Computed values

Calculations on neutral interstitial W in hP16-tungsten triboride (cell size N_atoms = 48) with r²SCAN+SOC yield a N(E) within ~0.4 eV of EF of 0.220 states/eV per atom.

Calculations on a (110)-oriented surface of Ca3 Pd4 Zr1 [P4/mmm] (9.6 Å slab) with r²SCAN yield a surface energy per unit area of 0.89 J m⁻².